DFT results

Within ωB97X-D3(BJ), the gas-phase reaction Rh(hfac)(CO)2 + HI → RhH(hfac)I(CO)2 (hfac: hexafluoroacetylacetonate) is found to have an I···H distance for the cleaved bond in the product of 2.89 Å, an I-H Mayer BO (cleaved bond, product) of 0.03, a product Rh-I bond length (bond formed by the reaction) of 2.59 Å, a Mayer bond order (MBO) of the newly formed Rh–I bond in the product of 0.93, a product Rh-H bond length (bond formed by the reaction) of 1.52 Å and a Mayer bond order (MBO) of the newly formed Rh–H bond in the product of 0.89.
the entrance-channel complex of the gas-phase IrCl(CO)2 + HI → IrHClI(CO)2 oxidative addition (spin-zero state) was studied in ωB97X-D3(BJ), where its r_I–H (bond cleaved in the reaction) equals 1.62 Å, its iodine-hydrogen bond order from Mayer analysis for the bond that the reaction breaks equals 0.93, its r(Ir–I) for the bond made in the reaction equals 2.66 Å, its Mayer bond order (MBO) of the Ir–I bond created during the reaction equals 0.48, its r(Ir–H) for the bond made in the reaction equals 3.14 Å and its Mayer bond order (MBO) of the Ir–H bond created during the reaction equals 0.00.